Computed values

Cd substituting for B in zinc-blende BP in F-43m (1 in 27) was studied in r2SCAN, where its lattice constant a equals 4.587 Å, its average distance from the dopant site to its 4 nearest neighbors equals 2.302 Å and its volume change per atom equals 3.347 %.
An Y_Sc center in ScInGaN3 in Cc (1/6 substitution) was studied in r2SCAN, where its lattice constant a equals 10.34 Å, its lattice parameter b equals 5.958 Å, its cell length c equals 5.383 Å, its average distance from the dopant site to its 4 nearest neighbors equals 2.237 Å and its volume change per atom equals 1.301 %.
A B_Ge center (site 1 of 2) in ZrTiGe2O8 in Cmm2 (1/4 substitution) was studied in PBEsol, where its lattice constant a equals 6.405 Å, its lattice parameter b equals 6.506 Å, its cell length c equals 6.125 Å, its average distance from the dopant site to its 6 nearest neighbors equals 2.030 Å and its volume change per atom equals 1.501 %.
Within r2SCAN, a Li_Ga center (site 1 of 3) in Sr2Pd3AuGa4 in P-4m2 (1/16 substitution) is found to have a lattice constant a of 4.491 Å, a cell length c of 10.10 Å, an average distance from the dopant site to its 4 nearest neighbors of 2.672 Å and a volume change per atom of 0.189 %.